Relaxed structures from a DFT study of the aqueous equilibrium [Mn(C6H4O2)(H2O)4] + C6H4O2²⁻ ⇌ [Mn(C6H4O2)2(H2O)]²⁻ + 3 H2O; ligand, in any protonation state: catecholate

They can include metastable forms and fragments. Learned potentials proposed many of the starting structures.

A dissolved species (12 C, 8 H, 1 Mn and 4 O atoms, charge -2, sextet), relaxed in B3LYP-D4 in a continuum of water:
25
pbc="F F F"
Mn 0.007 -0.015 0.011
O -0.764 -1.276 -1.434
C 0.155 -1.55 -2.37
C -0.105 -2.373 -3.477
C 0.885 -2.636 -4.44
C 2.155 -2.073 -4.302
C 2.438 -1.245 -3.201
C 1.465 -0.969 -2.228
O 1.696 -0.184 -1.168
H -1.104 -2.81 -3.576
H 0.655 -3.281 -5.293
H 2.933 -2.271 -5.045
H 3.431 -0.798 -3.084
O -0.839 1.778 0.594
C -1.008 1.818 1.923
C -1.567 2.92 2.587
C -1.729 2.924 3.984
C -1.33 1.816 4.733
C -0.767 0.7 4.088
C -0.596 0.675 2.695
O -0.062 -0.369 2.045
H -1.876 3.785 1.991
H -2.168 3.797 4.477
H -1.453 1.808 5.82
H -0.451 -0.173 4.667

A dissolved species (12 C, 12 H, 1 Mn and 6 O atoms, charge -2, sextet), relaxed in B3LYP-D4 in a continuum of water:
31
pbc="F F F"
Mn 0.75 -0.231 0.227
O 1.361 1.52 -2.426
C 0.1 1.929 -2.637
C -0.208 2.751 -3.738
C -1.51 3.205 -3.999
C -2.547 2.832 -3.142
C -2.269 2.015 -2.037
C -0.97 1.544 -1.75
O -0.763 0.77 -0.685
H 0.616 3.035 -4.401
H -1.702 3.842 -4.867
H -3.571 3.173 -3.323
H -3.074 1.718 -1.358
O 0.211 -2.207 0.717
C 0.182 -2.404 2.038
C -0.186 -3.625 2.625
C -0.203 -3.789 4.023
C 0.151 -2.723 4.852
C 0.524 -1.49 4.285
C 0.548 -1.303 2.894
O 0.897 -0.15 2.317
H -0.463 -4.455 1.968
H -0.495 -4.752 4.453
H 0.141 -2.839 5.939
H 0.804 -0.648 4.927
O 1.766 -0.895 -1.698
O 2.118 1.589 0.022
H 1.589 0.011 -2.143
H 1.237 -1.546 -2.182
H 3.072 1.427 0.069
H 1.893 1.693 -0.969

A dissolved species (12 C, 10 H, 1 Mn and 5 O atoms, charge -2, sextet), relaxed in B3LYP-D4 in a continuum of water:
28
pbc="F F F"
Mn -0.235 0.345 0.153
O -0.518 -0.033 -1.868
C 0.41 0.538 -2.643
C 0.413 0.413 -4.042
C 1.4 1.031 -4.83
C 2.404 1.786 -4.221
C 2.422 1.922 -2.821
C 1.449 1.312 -2.016
O 1.439 1.419 -0.679
H -0.379 -0.18 -4.512
H 1.377 0.915 -5.918
H 3.177 2.271 -4.824
H 3.205 2.512 -2.333
O -1.941 -0.079 1.276
C -1.687 -0.971 2.24
C -2.669 -1.444 3.123
C -2.362 -2.383 4.125
C -1.055 -2.859 4.253
C -0.054 -2.398 3.379
C -0.338 -1.462 2.372
O 0.586 -1.001 1.522
H -3.691 -1.065 3.016
H -3.148 -2.734 4.8
H -0.805 -3.588 5.029
H 0.973 -2.766 3.471
O -0.485 2.777 0.498
H -0.278 3.07 1.399
H 0.389 2.654 0.049

A dissolved species (12 C, 10 H, 1 Mn and 5 O atoms, charge -2, sextet), relaxed in B3LYP-D4 in a continuum of water:
28
pbc="F F F"
Mn -2.391 -0.209 -0.627
O -1.249 0.997 -1.842
C 0.04 1.308 -1.756
C 0.943 0.796 -0.804
C 2.288 1.193 -0.802
C 2.762 2.109 -1.745
C 1.881 2.634 -2.705
C 0.549 2.238 -2.706
O -0.337 2.732 -3.629
H 0.582 0.08 -0.063
H 2.967 0.779 -0.051
H 3.811 2.418 -1.743
H 2.226 3.352 -3.455
O -1.955 0.144 1.385
C -1.146 -0.807 1.865
C -0.56 -0.737 3.139
C 0.29 -1.752 3.612
C 0.566 -2.858 2.804
C -0.008 -2.949 1.524
C -0.861 -1.948 1.031
O -1.419 -2.003 -0.183
H -0.781 0.135 3.764
H 0.733 -1.669 4.609
H 1.228 -3.653 3.161
H 0.204 -3.812 0.884
O -4.265 -0.128 -1.349
H -4.909 -0.69 -0.897
H -1.191 2.302 -3.419

A dissolved species (12 C, 10 H, 1 Mn and 5 O atoms, charge -2, sextet), relaxed in B3LYP-D4 in a continuum of water:
28
pbc="F F F"
Mn -0.325 0.13 0.257
O 0.386 -1.718 0.915
C 0.831 -1.652 2.175
C 1.37 -2.755 2.856
C 1.827 -2.645 4.181
C 1.75 -1.417 4.843
C 1.213 -0.298 4.181
C 0.751 -0.385 2.858
O 0.238 0.657 2.195
H 1.427 -3.713 2.329
H 2.242 -3.522 4.687
H 2.103 -1.32 5.874
H 1.148 0.668 4.692
O -1.522 -0.263 -1.485
C -1.083 0.452 -2.532
C -1.686 0.396 -3.797
C -1.201 1.161 -4.873
C -0.097 1.996 -4.687
C 0.522 2.068 -3.427
C 0.053 1.315 -2.338
O 0.617 1.364 -1.126
H -2.55 -0.262 -3.932
H -1.69 1.097 -5.849
H 0.291 2.595 -5.516
H 1.387 2.72 -3.272
O -2.667 0.893 0.595
H -2.73 1.859 0.54
H -2.604 0.579 -0.342

A dissolved species (12 C, 12 H, 1 Mn and 6 O atoms, charge -2, sextet), relaxed in B3LYP-D4 in a continuum of water:
31
pbc="F F F"
Mn 0.459 0.162 -0.127
O -1.02 -0.486 1.122
C -1.603 -1.625 1.488
C -2.681 -1.611 2.398
C -3.333 -2.781 2.81
C -2.912 -4.016 2.312
C -1.843 -4.061 1.405
C -1.17 -2.902 0.975
O -0.146 -2.986 0.108
H -3.003 -0.638 2.783
H -4.164 -2.72 3.519
H -3.407 -4.942 2.62
H -1.5 -5.021 1.006
O 2.187 1.03 -0.937
C 2.004 2.312 -1.266
C 2.997 3.101 -1.869
C 2.762 4.449 -2.196
C 1.521 5.024 -1.919
C 0.511 4.253 -1.314
C 0.723 2.906 -0.98
O -0.208 2.139 -0.406
H 3.968 2.641 -2.082
H 3.555 5.04 -2.665
H 1.327 6.072 -2.167
H -0.465 4.697 -1.092
O -0.234 -1.233 -1.741
O 1.799 -1.468 0.827
H -0.244 -2.032 -1.092
H 2.593 -1.68 0.314
H 0.419 -1.441 -2.425
H 1.108 -2.182 0.591

A dissolved species (12 C, 10 H, 1 Mn and 5 O atoms, charge -2, sextet), relaxed in B3LYP-D4 in a continuum of water:
28
pbc="F F F"
Mn 2.288 -0.761 -0.616
O 0.883 -0.473 -2.134
C 0.457 0.794 -2.147
C -0.599 1.235 -2.962
C -1.026 2.574 -2.948
C -0.396 3.495 -2.109
C 0.663 3.077 -1.283
C 1.109 1.745 -1.281
O 2.11 1.316 -0.505
H -1.089 0.505 -3.615
H -1.852 2.888 -3.594
H -0.72 4.54 -2.088
H 1.163 3.792 -0.621
O 0.584 -3.518 2.747
C -0.27 -2.488 2.441
C -1.522 -2.393 3.038
C -2.372 -1.326 2.702
C -1.949 -0.373 1.772
C -0.685 -0.472 1.172
C 0.185 -1.532 1.491
O 1.398 -1.714 0.979
H -1.828 -3.152 3.764
H -3.357 -1.249 3.17
H -2.604 0.46 1.504
H -0.362 0.279 0.448
O 4.081 -1.564 -1.036
H 4.329 -2.324 -0.49
H 1.381 -3.36 2.203

A dissolved species with 12 outer waters (12 C, 34 H, 1 Mn and 17 O atoms, charge -2, sextet), relaxed in B3LYP-D4 in a continuum of water:
64
pbc="F F F"
Mn -0.014 0.409 -0.081
O -0.663 0.34 -2.093
C 0.275 0.714 -2.984
C 0.033 0.768 -4.362
C 1.045 1.162 -5.254
C 2.309 1.504 -4.766
C 2.566 1.454 -3.386
C 1.567 1.061 -2.483
O 1.763 1 -1.156
H -0.96 0.498 -4.731
H 0.839 1.199 -6.327
H 3.101 1.813 -5.453
H 3.551 1.722 -2.993
O -1.766 -0.504 0.788
C -1.455 -1.531 1.6
C -2.428 -2.33 2.219
C -2.06 -3.396 3.054
C -0.709 -3.669 3.281
C 0.277 -2.874 2.674
C -0.077 -1.809 1.836
O 0.84 -1.016 1.245
H -3.483 -2.105 2.038
H -2.834 -4.007 3.526
H -0.413 -4.498 3.93
H 1.338 -3.072 2.849
O -0.165 2.418 0.817
H -0.333 2.398 1.791
H 0.706 2.877 0.68
O 0.556 -3.849 -1.224
H -0.13 -3.211 -1.528
H 1.269 -3.314 -0.818
O -3.726 -1.154 -0.839
H -4.478 -1.479 -0.323
H -3.021 -0.904 -0.167
O 4.047 0.047 -0.191
H 3.23 0.437 -0.615
H 3.779 -0.884 -0.041
O -3.149 1.291 -2.112
H -2.204 0.982 -2.195
H -3.585 0.512 -1.707
O -0.89 2.069 3.422
H -1.786 1.819 3.064
H -1.031 2.857 3.969
O 2.318 3.259 0.151
H 2.883 2.889 0.869
H 2.198 2.472 -0.448
O -2.753 3.122 -0.071
H -1.803 2.997 0.14
H -2.925 2.488 -0.81
O -3.149 1.355 2.112
H -2.684 0.615 1.631
H -3.177 2.06 1.428
O 3.79 1.751 2.006
H 3.945 1.084 1.295
H 3.016 1.396 2.507
O 2.699 -2.428 0.086
H 3.042 -3.066 0.729
H 2.012 -1.886 0.589
O 1.593 0.616 3.263
H 0.78 1.144 3.386
H 1.366 0.003 2.515
O -1.449 -2.208 -2.271
H -1.127 -1.264 -2.257
H -2.303 -2.145 -1.802

A dissolved species with 12 outer waters (12 C, 34 H, 1 Mn and 17 O atoms, charge -2, sextet), relaxed in B3LYP-D4 in a continuum of water:
64
pbc="F F F"
Mn 0.487 -0.299 -0.413
O -0.367 0.046 -2.307
C 0.555 0.214 -3.274
C 0.223 0.625 -4.571
C 1.217 0.792 -5.55
C 2.554 0.545 -5.231
C 2.901 0.127 -3.935
C 1.923 -0.048 -2.944
O 2.207 -0.446 -1.697
H -0.829 0.817 -4.806
H 0.938 1.115 -6.557
H 3.334 0.673 -5.986
H 3.946 -0.073 -3.678
O -1.13 -0.477 0.967
C -0.911 -1.429 1.891
C -1.741 -1.604 3.007
C -1.459 -2.591 3.965
C -0.343 -3.416 3.809
C 0.492 -3.259 2.689
C 0.227 -2.275 1.727
O 1.019 -2.076 0.656
H -2.611 -0.952 3.121
H -2.116 -2.708 4.831
H -0.116 -4.186 4.551
H 1.371 -3.896 2.556
O 1.21 1.64 0.404
H 1.091 1.746 1.39
H 2.179 1.675 0.237
O -1.093 3.177 -0.241
H -0.226 2.726 -0.161
H -1.634 2.593 -0.836
O -1.918 1.775 2.069
H -1.66 0.899 1.65
H -1.73 2.42 1.352
O -3.366 -0.824 -0.482
H -2.983 -1.398 -1.181
H -2.59 -0.686 0.124
O 1.849 -0.431 3.968
H 1.232 -1.181 3.996
H 2.428 -0.635 3.19
O -4.631 1.469 2.326
H -4.853 1.735 3.23
H -3.653 1.607 2.258
O 3.793 0.935 -0.189
H 3.301 0.395 -0.889
H 4.579 1.304 -0.614
O 0.147 -3.802 -1.221
H -0.165 -4.58 -0.736
H 0.514 -3.194 -0.521
O 3.316 -1.115 1.735
H 3.595 -0.38 1.151
H 2.533 -1.515 1.273
O -2.513 1.519 -1.877
H -2.997 0.839 -1.36
H -1.7 1.012 -2.163
O -1.836 -2.211 -2.442
H -1.307 -1.371 -2.478
H -1.219 -2.842 -2.008
O 0.715 1.9 3.023
H 1.014 1.042 3.411
H -0.257 1.828 2.889
O -0.798 5.66 -1.376
H -0.912 4.773 -0.954
H -1.228 6.279 -0.768

A dissolved species with 12 outer waters (12 C, 32 H, 1 Mn and 16 O atoms, charge -2, sextet), relaxed in B3LYP-D4 in a continuum of water:
61
pbc="F F F"
Mn 0.765 -0.731 0.747
O 0.112 -1.55 -1.041
C 1.063 -1.479 -1.994
C 0.844 -1.903 -3.31
C 1.855 -1.786 -4.278
C 3.097 -1.249 -3.927
C 3.332 -0.825 -2.608
C 2.33 -0.926 -1.636
O 2.49 -0.479 -0.373
H -0.134 -2.318 -3.57
H 1.666 -2.116 -5.302
H 3.889 -1.156 -4.674
H 4.295 -0.391 -2.327
O -0.117 0.888 1.704
C -0.369 0.61 3.001
C -0.92 1.548 3.883
C -1.202 1.198 5.215
C -0.926 -0.094 5.668
C -0.36 -1.04 4.797
C -0.073 -0.708 3.466
O 0.469 -1.579 2.596
H -1.13 2.555 3.513
H -1.634 1.941 5.89
H -1.144 -0.374 6.702
H -0.135 -2.052 5.145
O -2.098 -0.289 -1.769
H -2.323 0.229 -0.959
H -1.283 -0.806 -1.51
O 4.913 -0.49 0.746
H 4.023 -0.477 0.297
H 5.383 0.27 0.375
O -0.818 -4.041 -0.421
H -0.743 -4.055 0.559
H -0.484 -3.147 -0.677
O -1.704 3.518 -1.038
H -2.171 4.32 -1.314
H -1.499 3.011 -1.872
O 2.537 2.238 -0.838
H 2.551 1.286 -0.575
H 1.817 2.642 -0.292
O 0.499 3.289 0.693
H -0.254 3.466 0.089
H 0.254 2.438 1.145
O 1.607 1.914 -3.391
H 1.949 2.064 -2.47
H 1.977 1.051 -3.638
O -4.028 -1.996 -2.675
H -4.299 -1.633 -3.531
H -3.339 -1.365 -2.344
O -2.471 1.292 0.464
H -1.591 1.141 0.905
H -2.366 2.16 0.016
O -0.617 -3.977 2.39
H 0.019 -4.615 2.746
H -0.187 -3.081 2.522
O -1.139 1.922 -3.14
H -0.158 1.857 -3.229
H -1.432 1.078 -2.72
O -3.916 0.835 2.796
H -3.481 1.042 1.937
H -3.192 0.924 3.438

A dissolved species with 12 outer waters (12 C, 32 H, 1 Mn and 16 O atoms, charge -2, sextet), relaxed in B3LYP-D4 in a continuum of water:
61
pbc="F F F"
Mn 0.445 -0.463 0.535
O -0.335 -1.18 -1.239
C 0.584 -1.161 -2.226
C 0.284 -1.537 -3.541
C 1.265 -1.478 -4.543
C 2.557 -1.048 -4.23
C 2.873 -0.672 -2.913
C 1.901 -0.715 -1.906
O 2.147 -0.313 -0.642
H -0.732 -1.869 -3.772
H 1.013 -1.769 -5.566
H 3.327 -1.001 -5.005
H 3.877 -0.324 -2.658
O -0.392 1.077 1.628
C -0.502 0.758 2.934
C -0.989 1.653 3.895
C -1.091 1.269 5.242
C -0.707 -0.015 5.635
C -0.218 -0.923 4.682
C -0.11 -0.554 3.336
O 0.351 -1.396 2.383
H -1.288 2.655 3.575
H -1.473 1.98 5.979
H -0.785 -0.319 6.682
H 0.086 -1.932 4.975
O -1.672 -3.445 -0.642
H -1.531 -3.524 0.329
H -1.14 -2.648 -0.901
O 0.491 3.45 0.716
H -0.24 3.737 0.126
H 0.158 2.607 1.124
O -2.705 1.862 0.469
H -1.875 1.573 0.933
H -2.452 2.705 0.036
O -1.655 4.025 -0.995
H -2.027 4.888 -1.228
H -1.551 3.522 -1.85
O 4.06 -1.758 0.649
H 3.383 -1.221 0.165
H 3.582 -2.097 1.438
O 2.631 -2.657 2.906
H 1.752 -2.21 2.744
H 2.439 -3.605 2.861
O 1.355 2.237 -3.471
H 1.742 2.333 -2.561
H 1.662 1.363 -3.762
O -1.374 2.433 -3.154
H -1.737 1.611 -2.746
H -0.404 2.283 -3.267
O -2.505 0.278 -1.788
H -2.631 0.814 -0.966
H -1.695 -0.272 -1.598
O -1.182 -3.572 2.109
H -1.99 -3.391 2.612
H -0.612 -2.764 2.242
O 2.417 2.386 -0.951
H 2.375 1.416 -0.757
H 1.742 2.791 -0.351
O -4.028 -2.055 -1.248
H -3.605 -1.196 -1.47
H -3.261 -2.62 -0.995

A dissolved species with 12 outer waters (12 C, 36 H, 1 Mn and 18 O atoms, charge -2, sextet), relaxed in B3LYP-D4 in a continuum of water:
67
pbc="F F F"
Mn 0.381 0.318 0.073
O -1.14 -0.213 1.466
C -1.187 -1.544 1.662
C -2.259 -2.176 2.308
C -2.268 -3.568 2.49
C -1.199 -4.338 2.024
C -0.12 -3.722 1.373
C -0.094 -2.332 1.181
O 0.909 -1.701 0.551
H -3.089 -1.561 2.667
H -3.113 -4.043 2.997
H -1.199 -5.423 2.163
H 0.72 -4.316 1.003
O 2.229 0.937 -0.81
C 2.221 2.255 -1.088
C 3.23 2.876 -1.835
C 3.187 4.255 -2.1
C 2.126 5.024 -1.615
C 1.105 4.416 -0.866
C 1.133 3.041 -0.594
O 0.173 2.422 0.116
H 4.055 2.263 -2.209
H 3.985 4.72 -2.684
H 2.085 6.098 -1.815
H 0.27 5.008 -0.482
O -0.591 -0.167 -1.884
O 3.029 -1.414 2.175
H -1.144 -0.983 -1.763
H 3.615 -0.829 1.641
H 0.178 -0.413 -2.46
H 2.25 -1.562 1.576
O 1.961 -0.119 4.386
H 1.083 0.242 4.136
H 2.317 -0.549 3.573
O 1.787 -3.029 -1.614
H 1.483 -2.568 -0.784
H 0.972 -3.442 -1.977
O -0.552 0.981 3.739
H -1.262 0.801 4.373
H -0.828 0.527 2.887
O -2.315 3.076 -0.634
H -2.331 2.709 -1.546
H -1.385 2.887 -0.33
O 4.438 0.283 0.481
H 3.622 0.517 -0.055
H 5.014 -0.195 -0.133
O -2.207 -2.276 -1.327
H -1.985 -2.415 -0.39
H -3.068 -1.776 -1.315
O -4.418 -0.739 -1.147
H -4.561 -0.222 -1.955
H -4.079 -0.082 -0.474
O -0.24 3.515 2.555
H -0.38 2.702 3.085
H -0.096 3.161 1.64
O -0.599 -4.057 -2.688
H -0.813 -4.955 -2.393
H -1.268 -3.481 -2.252
O -3.437 0.94 0.717
H -3.103 1.743 0.247
H -2.604 0.491 1.032
O 1.866 -0.634 -2.99
H 1.923 -1.535 -2.587
H 2.132 -0.032 -2.246
O -2.086 1.786 -3.111
H -1.564 1.048 -2.711
H -2.893 1.369 -3.447

A dissolved species with 12 outer waters (12 C, 36 H, 1 Mn and 18 O atoms, charge -2, sextet), relaxed in B3LYP-D4 in a continuum of water:
67
pbc="F F F"
Mn -0.26 0.491 -0.012
O -1.823 -0.147 1.222
C -2.54 -1.271 1.406
C -3.469 -1.338 2.461
C -4.243 -2.482 2.698
C -4.099 -3.595 1.866
C -3.182 -3.549 0.807
C -2.392 -2.414 0.55
O -1.515 -2.397 -0.465
H -3.573 -0.46 3.104
H -4.953 -2.496 3.53
H -4.694 -4.497 2.034
H -3.058 -4.413 0.146
O 1.477 1.372 -0.887
C 1.215 2.636 -1.285
C 2.016 3.331 -2.198
C 1.704 4.651 -2.563
C 0.587 5.282 -2.009
C -0.224 4.597 -1.09
C 0.072 3.279 -0.718
O -0.663 2.58 0.163
H 2.89 2.828 -2.622
H 2.339 5.18 -3.279
H 0.339 6.31 -2.289
H -1.1 5.081 -0.649
O -1.264 -0.247 -1.839
O 0.707 -1.456 0.42
H -1.495 -1.128 -1.384
H 1.544 -1.759 0.001
H -0.628 -0.51 -2.554
H -0.07 -2.001 0.068
O 3.8 -0.809 1.97
H 3.709 0.119 1.643
H 2.966 -0.968 2.468
O 0.148 3.149 2.635
H -0.178 2.974 1.707
H -0.424 3.852 2.975
O -3.65 1.229 -1.835
H -2.822 0.712 -1.934
H -3.594 1.579 -0.918
O -0.089 -3.737 -2.325
H -0.69 -3.377 -1.624
H 0.704 -4.054 -1.835
O 0.548 -1.333 -3.572
H 1.406 -1.009 -3.213
H 0.402 -2.219 -3.158
O 1.273 -1.343 3.097
H 1.007 -1.495 2.16
H 0.687 -0.597 3.369
O -3.238 2.137 0.817
H -2.396 2.573 0.541
H -2.883 1.251 1.086
O 3.275 -2.09 -0.417
H 3.553 -1.641 0.42
H 3.268 -1.407 -1.131
O -0.631 0.632 3.544
H -1.132 0.349 2.735
H -0.326 1.541 3.316
O 2.203 -4.549 -0.949
H 2.62 -3.689 -0.7
H 1.964 -4.966 -0.108
O 3.382 1.707 0.968
H 2.678 1.554 0.277
H 4.138 2.066 0.481
O 2.829 -0.257 -2.386
H 2.345 0.446 -1.843
H 3.506 0.21 -2.896

A dissolved species with 12 outer waters (12 C, 36 H, 1 Mn and 18 O atoms, charge -2, sextet), relaxed in B3LYP-D4 in a continuum of water:
67
pbc="F F F"
Mn -0.179 -0.33 0.291
O -0.623 1.181 -1.191
C 0.205 1.14 -2.246
C 0.049 1.978 -3.361
C 0.917 1.887 -4.463
C 1.951 0.95 -4.457
C 2.129 0.111 -3.345
C 1.28 0.196 -2.232
O 1.461 -0.537 -1.123
H -0.771 2.702 -3.359
H 0.774 2.55 -5.321
H 2.628 0.868 -5.311
H 2.946 -0.615 -3.322
O -1.947 -0.066 1.486
C -2.014 -0.933 2.512
C -3.1 -0.961 3.4
C -3.152 -1.887 4.454
C -2.11 -2.801 4.628
C -1.014 -2.785 3.75
C -0.945 -1.867 2.692
O 0.099 -1.821 1.847
H -3.911 -0.242 3.253
H -4.009 -1.888 5.133
H -2.14 -3.527 5.445
H -0.19 -3.494 3.877
O 1.194 1.103 1.608
H 1.466 0.55 2.376
H 2.028 1.16 1.079
O -1.237 -2.082 -0.858
H -1.279 -1.956 -1.833
H -0.647 -2.849 -0.69
O 3.384 1.029 -0.049
H 3.219 1.878 -0.522
H 2.767 0.384 -0.484
O -4.144 -0.376 0.023
H -4.811 0.214 0.403
H -3.325 -0.235 0.585
O 0.588 -3.906 0.264
H 1.442 -3.624 -0.13
H 0.421 -3.205 0.955
O 2.503 3.381 -1.271
H 1.92 3.603 -0.502
H 1.895 3.009 -1.932
O 2.924 -2.644 -0.682
H 3.446 -2.918 -1.45
H 2.398 -1.835 -0.977
O -3.019 0.613 -2.299
H -2.171 0.9 -1.868
H -3.529 0.239 -1.543
O 4.278 -1.287 1.362
H 4.222 -0.389 0.984
H 3.861 -1.847 0.666
O 0.884 3.846 0.928
H 0.938 2.959 1.34
H 0.005 3.848 0.483
O -2.68 2.475 1.992
H -2.426 1.526 1.841
H -2.359 2.926 1.184
O -1.511 3.488 -0.367
H -1.197 2.615 -0.765
H -1.851 4.018 -1.102
O -1.582 -1.382 -3.526
H -2.171 -0.666 -3.172
H -0.754 -0.922 -3.74
O 2.185 -0.965 3.248
H 1.432 -1.385 2.745
H 2.96 -1.097 2.657

A dissolved species with 12 outer waters (12 C, 36 H, 1 Mn and 18 O atoms, charge -2, sextet), relaxed in B3LYP-D4 in a continuum of water:
67
pbc="F F F"
Mn 0.349 -0.008 -0.036
O -0.56 0.875 -1.732
C 0.294 0.989 -2.77
C 0.004 1.75 -3.909
C 0.917 1.824 -4.975
C 2.127 1.13 -4.905
C 2.43 0.36 -3.77
C 1.531 0.276 -2.697
O 1.782 -0.44 -1.589
H -0.947 2.288 -3.952
H 0.674 2.425 -5.855
H 2.842 1.183 -5.731
H 3.371 -0.195 -3.707
O -1.333 -0.183 1.218
C -1.17 -1.099 2.189
C -2.141 -1.34 3.172
C -1.935 -2.314 4.164
C -0.753 -3.058 4.173
C 0.226 -2.834 3.191
C 0.04 -1.866 2.194
O 0.943 -1.623 1.234
H -3.059 -0.747 3.154
H -2.702 -2.484 4.923
H -0.586 -3.819 4.94
H 1.152 -3.417 3.187
O 1.687 1.515 0.948
H 1.724 1.398 1.91
H 2.592 1.265 0.615
O 1.548 -3.081 -0.963
H 1.712 -2.219 -1.418
H 1.351 -2.761 -0.048
O 3.547 -1.623 1.748
H 3.678 -1.293 2.649
H 2.553 -1.646 1.62
O 3.853 0.355 -0.177
H 3.913 -0.348 0.514
H 3.144 0.008 -0.798
O -2.171 2.34 1.445
H -1.83 1.403 1.484
H -2.492 2.401 0.513
O -1.15 -3.518 -1.467
H -0.183 -3.377 -1.331
H -1.479 -2.68 -1.866
O -4.507 1.845 2.856
H -3.674 2.046 2.365
H -4.686 0.916 2.649
O -3.661 -0.446 -0.171
H -2.843 -0.365 0.384
H -3.324 -0.832 -1.005
O -2.172 -1.151 -2.449
H -1.578 -0.383 -2.217
H -2.412 -1.033 -3.379
O 0.099 3.834 0.918
H 0.765 3.124 0.82
H -0.727 3.342 1.146
O 5.816 0.833 -2.054
H 5.289 0.855 -2.867
H 5.154 0.643 -1.346
O -2.579 -3.842 0.869
H -2.353 -3.101 1.454
H -2.034 -3.696 0.057
O -2.903 2.11 -1.224
H -2.017 1.751 -1.5
H -3.382 1.3 -0.945
O 0.787 5.356 3.095
H 0.914 6.256 2.758
H 0.54 4.823 2.298
